triclinic C₁₄H₄S₁₂ in P-1, #2 was studied in r²SCAN+rVV10, where its calculated E_g (direct) equals 1.20 eV.
Within GW (G0W0 from r²SCAN), stillwellite-type PrGeBO₅ in P3₁, #144 (remark: 4f levels left out) is found to have a calculated E_g (direct) of 7.18 eV, a renormalisation factor Z at the valence-band maximum of 0.80 and a Z_CBM of 0.84.